Simulation summary

We ran r²SCAN on an O vacancy near the interface of HfSiO4 on Si(001) (0.4 Å into the amorphous HfSiO4 from interface 1, the upper (001) face of Si against HfSiO4, total charge +1, reaction: H in the O vacancy → the vacancy + H on a nearby anion) (remark: one path at one site in one model; the products have a lower arrangement; only H's modes are counted; not checked against measurements) and found that its zero-point energy contribution to the forward reaction barrier for hydrogen (¹H) is -0.059 eV, its zero-point energy contribution to the forward reaction barrier for deuterium is -0.042 eV, its ΔE_ZPE,rev (H) is -0.139 eV, its change in reverse barrier height due to zero-point energy, D case is -0.098 eV, its reaction-energy shift from zero-point motion for ¹H is 0.080 eV and its ZPE correction to the reaction energy (D) is 0.056 eV. We ran PBEsol on r2SCAN+rVV10 geometries on a (001) superlattice of rutile TiO2 and ZrO2 (5 and 1 cation planes in turn, stress-free, space group Cmcm, the ideal rutile cell's axes a ≤ b) (remark: this method missed its lab check; the rutile cell can't hold a distortion that may lower it) and found that its a-axis high-frequency permittivity ε_∞ is 6.73, its high-frequency relative permittivity ε_∞ in the b direction is 6.73 and its high-frequency dielectric constant along c is 7.94. When an isolated pair of neutral He and Cl atoms (lowest electronic state found, relative to the separate atoms) is calculated with scalar-relativistic LDA (remark: not checked against measurements), the interaction energy at a separation of 2 Å is 0.106 eV, the interaction energy at a separation of 2.2 Å is 0.000 eV, the interaction energy at a separation of 2.4 Å is -0.033 eV and the interaction energy at a separation of 2.6 Å is -0.037 eV. When wurtzite Al0.67Sc0.33N with compensating vacancies on 2.08% of the cation sites and compensating vacancies on 2.08% of the N sites (stress-free, one quasi-random Al31Sc16N47 cell) is calculated with HSE, the a is 3.280 Å and the cell parameter c is 4.961 Å. When the reaction of TiI4 with HCl to form TiClI3 and HI in the gas phase is calculated with CCSD(T)//ωB97X-D3(BJ) (remark: the same calculation in ωB97M-V missed its lab check on transition metals' reaction enthalpies), the ΔH_r(T = 298 K) is -1.6 kJ mol⁻¹. When a single Ru adatom on Mo(110) with 0.25 ML Co substituted into the top layer is calculated with RPBE (remark: the same calculation in r2SCAN+rVV10 missed its lab check on metal adatoms; the added element's arrangement is assumed), the E_ads (vs. isolated atom, negative = bound) is -5.650 eV. When rhombohedral Rh3Tl2S2 (R-3m, no. 166) (r²SCAN geometry) is calculated with HSE06 + Boltzmann transport with a constant mean free path (remark: the same calculation in r2SCAN missed its lab check), the n_H(295 K) from the magnitude of the mean Hall coefficient is 1.25 ×10²² cm⁻³ and the μ_H(295 K) per nm of mean free path is 2.54 cm²/Vs. When wurtzite Zn0.67Mg0.33O with Se on 8.33% of the anion sites (stress-free, one quasi-random Zn32Mg16O44Se4 cell) is calculated with r2SCAN+rVV10, the average Born effective charge of Zn perpendicular to the c axis is 2.02 e, the mean Z*_zz of Zn (z ∥ c) is 2.10 e, the average Born effective charge of Mg perpendicular to the c axis is 1.95 e, the mean Z*_zz of Mg (z ∥ c) is 2.04 e, the average Born effective charge of Se perpendicular to the c axis is -1.33 e and the mean Z*_zz of Se (z ∥ c) is -1.65 e. We ran DD-PBE0 on HSE06 geometries on C(Si)-F(i) in diamond cubic silicon (Fd-3m, no. 227) (charge 0, spin 1/2, about Cs symmetry, nucleus: C with 4 Si at 1.95 to 2.01 Å, part of the defect, 1.95 Å from the atom with the most spin) (remark: this charge is never the stable one; probably depends on the cell's size) and found that its isotropic HFCC for ¹³C is 79.2 MHz, its ¹³C anisotropic hyperfine parameter b (A∥ = a + 2b) is 0.63 MHz and its ∫(ρ↑ − ρ↓) dV over the atom's Voronoi cell is 0.029 electrons. We ran ωB97M-V//ωB97X-D3(BJ) on the gas-phase dissociation IrBr4⁺ → IrBr3 + Br⁺ (remark: not checked against measurements) and found that its fragmentation energy at 0 K is 4.48 eV. We ran r2SCAN ΔSCF on r2SCAN+rVV10 geometries on an O atom (in C3H9OSi; bonded to C and Si; accepting an H bond from O) of the adsorbed product of the step O-SiMe3* + H2O2 → O-SiMe2(OMe)* + H2O (earlier: SiMe3(NMe2) binds at O-H and loses NMe2 as HNMe2) on α-cristobalite SiO2(101) with 4.9 single silanols per nm² (coverage 0.61 per nm²) (remark: its lab check passed, but had no case like this; the product may have lower forms) and found that its O 1s binding energy (referenced to the vacuum level of the adsorbate-free surface, calibrated to one measured line) is 538.19 eV, its O 1s binding energy shift relative to the substrate peak is 0.22 eV, its initial-state contribution to the substrate-referenced oxygen 1s binding-energy shift is 0.14 eV and its final-state component of the O 1s CLS (referenced to the substrate line) is 0.08 eV. When the gas-phase reaction Hf(NMe2)4(py) → Hf(NMe2)4 + pyridine (py: pyridine) is calculated with a collision-limit estimate on r2SCAN-D4//PBE0-D3(BJ) (remark: not checked against measurements; at the collision or kT/h limit), the log10 of an upper bound on the high-pressure rate constant in s⁻¹ at 200 °C is 13.0. When the gas-phase ion-pair formation e⁻ + Ta(NtBu)H3 → Ta(NtBu)H2⁺ + H⁻ + e⁻ is calculated with ωB97M-V//ωB97X-D3(BJ) (remark: not checked against measurements), the thermochemical reaction threshold ΔE(0 K) is 9.64 eV. When the cesium–rhenium neutral-atom pair in isolation (spin-polarized (unrestricted), lowest state found) is calculated with scalar-relativistic r2SCAN, the net number of unpaired electrons at 0.4 Å is 0.00, the net number of unpaired electrons at 0.45 Å is 0.00, the net number of unpaired electrons at 0.5 Å is 0.00, the net number of unpaired electrons at 0.6 Å is 2, the net number of unpaired electrons at 0.8 Å is 0.00 and the net number of unpaired electrons at 0.9 Å is 0.00. When the reaction ScCp2Cl* + Al(CH3)2Cl* → ScCp2* + Al(CH3)2Cl2* on Al/Sc-terminated Al3Sc(111) is calculated with harmonic transition-state theory on optB88-vdW//rev-vdW-DF2 (remark: the same calculation in rev-vdW-DF2 missed its lab check on barriers; the path may rise further; only an estimate, as no saddle converged; further bonds break past the saddle), the log10 of the forward rate coefficient in s⁻¹ per surface site at 200 °C, for unit coverages of the reactants is 8.8, the log10 of the forward rate coefficient in s⁻¹ per surface site at 300 °C, for unit coverages of the reactants is 9.5, the log10 of the forward rate coefficient in s⁻¹ per surface site at 400 °C, for unit coverages of the reactants is 9.9 and the log10 of the reverse rate coefficient in s⁻¹ per surface site at 300 °C, for unit coverages of the reacting species is 12.7. We ran HSE06 on r2SCAN geometries on a Zn atom (bonded to 4 O; 3.82 Å from the defect) at an O vacancy (charge +2; the missing O was bonded to 2 In, 1 Ga and 1 Zn; nearest metals Ga at 2.1 Å, In at 2.2 Å, In at 2.7 Å, Zn at 2.9 Å and Ga at 3.1 Å) in low-density amorphous InGaZnO4 (4.75 g/cm³) (remark: such values missed their lab check; a learned potential made the glass; includes a lasting rearrangement of the glass; the sign means little, as η is near 1) and found that its nuclear quadrupole coupling constant C_Q of ⁶⁷Zn is -30.7 MHz. When the dissociation of adsorbed RuO3 into adsorbed RuO2 and O on C-precovered Ru(0001) (3.9 C atoms per nm²) (1.02 nm² of surface per periodic cell) is calculated with RPBE//rev-vdW-DF2 (remark: the search may have missed a lower arrangement of the layer; any barrier to entering the layer is left out; the top lies below the separated reactants or products), the apparent activation barrier, referenced to the gas-phase reactant is -2.49 eV. When SiHCl* → SiCl* + H* on Co/Si-terminated CoSi2(110) is calculated with harmonic transition-state theory on rev-vdW-DF2 (remark: this method missed its lab check on barriers), the log10 of the rate constant of the forward reaction in s⁻¹ at 200 °C is 13.0, the log10 of the rate constant of the forward reaction in s⁻¹ at 300 °C is 13.0, the log10 of the rate constant of the forward reaction in s⁻¹ at 400 °C is 13.0 and the log10 of the reverse rate coefficient in s⁻¹ per surface site at 300 °C, for unit coverages of the reacting species is 9.0. We ran ωB97M-V//r2SCAN+rVV10 on the reaction H* + H* → H2(g) (recombinative desorption) at neighbouring atoms of two dimers in one row (Si-H and Si-H) on H-passivated Si(001)-(2×1) with a single Ge atom in the closest equivalent top-layer position that has no bond to the reaction site (cell cross-section 2.36 nm² parallel to the surface) (remark: not checked against measurements) and found that its reaction energy with products at infinite separation is 2.71 eV, its reaction energy with products still adsorbed is 2.66 eV and its desorption energy E_des (gaseous product) is 0.05 eV. We ran PBEsol ΔSCF on r2SCAN+rVV10 geometries on a surface Ir atom (bonded to 9 Ir, and to 2 C and Co of the adsorbate; 0.2 Å above the adsorbate-free surface's top heavy atom) beside intact adsorbed CoCp2 on uncovered (111) face of iridium (areal coverage of 0.98 per square nanometer) (remark: its lab check passed, but had no case like this; partly dissociated, with a bond stretched by over 18%) and found that its Ir 4f7/2 BE (vs. E_F, one-point calibration to experiment) is 60.62 eV and its Ir 4f7/2 binding energy shift relative to the substrate peak is -0.19 eV. We ran ωB97X-D3(BJ) on the gas-phase ligand exchange Ga(CH3)3 + AlH(CH3)2 → GaH(CH3)2 + Al(CH3)3 and found that its ΔS_r(T = 298 K, P = 1 bar) is -3.1 J/(mol K) and its reaction zero-point energy change ΔE_ZPE is -0.2 kJ mol⁻¹. When RuCp2 adsorbed on bare C54-TiSi2(001) (coverage 0.64 per nm², intact) is calculated with r2SCAN+rVV10 (remark: not checked against measurements; partly dissociated, with a bond stretched by over 18%; the thin slab distorts; the surface is metastable, as it has a lower form), the E_slab+ads − E_slab − E_ads,free is -2.24 eV. We ran HSE06 ΔSCF on r2SCAN+rVV10 geometries on a C atom (bonded to O and 2 C) of intact adsorbed hexafluoroacetylacetone (enol) on clean m-HfO2(-111) (areal coverage of 0.76 per square nanometer) (remark: its lab check passed, but had no case like this; at best metastable, as a reacted form is lower) and found that its C 1s binding energy (referenced to the vacuum level of the adsorbate-free surface, calibrated to one measured line) is 292.40 eV. We ran DD-PBE0 on HSE06 geometries on C(O)-V(O) in sapphire (alumina) (charge -1, spin 1/2, about C1 symmetry, nucleus: O with 4 Al at 1.88 to 1.99 Å, 1.95 Å from the atom with the most spin) and found that its ¹⁷O Fermi contact term is -26.9 MHz, its ¹⁷O anisotropic hfi parameter (A∥ − a)/2 is -3.69 MHz, its ¹⁷O quadrupole coupling constant is 2.74 MHz and its ∫(ρ↑ − ρ↓) dV over the atom's Voronoi cell is 0.025 electrons.